Simulation summary

## aqueous species TiO(C2H3NO2)(OH)2²⁻, square pyramidal, singlet, ligand bound by 1 O on N and 1 carbonyl O; ligand, in any protonation state: acetohydroxamate
B3LYP-D4/C-PCM with 12 explicit outer waters results
mean bond length from Ti to the ligand's O on N: 2.016 Å
mean Ti–O(carbonyl) bond length: 2.075 Å
mean distance from titanium to its oxo oxygen atoms: 1.705 Å
average Ti–O distance to the hydroxo ligands: 1.918 Å
no. of H-bonds donated to outer H₂O: 2
number of hydrogen bonds donated to the solute by outer-shell water molecules: 9